Simulation summary

## Mg2TaN3 (Cmc21), temperature: 300, mass of: Ta, mass: 50.9
Boltzmann equation in PET-MAD, on a structure that the potential relaxed and DFT didn't, with Ta's mass set to 50.9 results
share of the lattice thermal conductivity that is tunnelling between modes at 300 K by the Boltzmann equation in a learned potential, with one element's mass changed: 0.63 %
share of the heat-carrying phonons' scattering that is by four-phonon collisions at 300 K by the Boltzmann equation in a learned potential, with one element's mass changed: 3.1 %
free path beyond which half of the heat is carried at 300 K by the Boltzmann equation in a learned potential, with one element's mass changed: 99.4 nm
lattice thermal conductivity along a at 300 K by the Boltzmann equation in a learned potential, with one element's mass changed: 39.28 W/(m K)
lattice thermal conductivity along b at 300 K by the Boltzmann equation in a learned potential, with one element's mass changed: 45.40 W/(m K)
lattice thermal conductivity along c at 300 K by the Boltzmann equation in a learned potential, with one element's mass changed: 57.53 W/(m K)

## NaLi$_{3}$Sn$_{3}$O$_{8}$ (R$\bar{3}$m, #166), temperature: 300, mass of: Na, mass: 6.9
Boltzmann equation in PET-MAD, on a structure that the potential relaxed and DFT didn't, with Na's mass set to 6.9 results
share of the lattice thermal conductivity that is tunnelling between modes at 300 K by the Boltzmann equation in a learned potential, with one element's mass changed: 18.29 %
share of the heat-carrying phonons' scattering that is by four-phonon collisions at 300 K by the Boltzmann equation in a learned potential, with one element's mass changed: 11.4 %
free path beyond which half of the heat is carried at 300 K by the Boltzmann equation in a learned potential, with one element's mass changed: 11.6 nm
lattice thermal conductivity along a at 300 K by the Boltzmann equation in a learned potential, with one element's mass changed: 2.98 W/(m K)
lattice thermal conductivity along b at 300 K by the Boltzmann equation in a learned potential, with one element's mass changed: 2.98 W/(m K)
lattice thermal conductivity along c at 300 K by the Boltzmann equation in a learned potential, with one element's mass changed: 2.31 W/(m K)